DFT results

crystal, space group, functional, remark, mixing energy relative to GeSi₂N₄ and HfSi₂N₄ in the R3m structure [meV atom⁻¹]
HfGeSi4N8, R3m, GGA-PBE, doubtful: it includes the strain energy of another functional's geometry, 32.74